At the r2SCAN meta-GGA level, the 197Au Mössbauer spectrum of Ti2AuN (space group P63/mmc) shows a quadrupole splitting (Au) of -3.92 mm/s, a field gradient Vzz (Au) of -37.0 ×10²¹ V/m² and a field gradient's asymmetry (Au) of 0.00.
At the r²SCAN+rVV10 level, the 197Au Mössbauer parameters of AuBO3 (space group P21/c, monoclinic) shows a quadrupole splitting (Au) of -1.40 mm/s, a field gradient Vzz (Au) of -12.3 ×10²¹ V/m² and a field gradient's asymmetry (Au) of 0.68.
At the r2SCAN meta-GGA level, the 193Ir Mössbauer parameters of Sn3Ir2RhSc3 (space group P-62m, hexagonal) shows a quadrupole splitting (Ir) of 5.99 mm/s, a field gradient Vzz (Ir) of 38.8 ×10²¹ V/m² and a field gradient's asymmetry (Ir) of 0.00.
At the r2SCAN meta-GGA level, the 193Ir Mössbauer spectrum of Sc3NiIr2Sn3 (space group P-62m) shows a quadrupole splitting (Ir) of 5.31 mm/s, a field gradient Vzz (Ir) of 34.5 ×10²¹ V/m² and a field gradient's asymmetry (Ir) of 0.00.